Calculated properties

formula & case & method & shortest nonbonded distance from adsorbate Zn to surface Cl [Å] \\
\hline
ZnEt2 adsorbed on Cu(100), with half a layer of Cl in fourfold hollows (c(2×2)) & coverage 0.99 per nm², intact & r²SCAN+rVV10 & 3.28 \\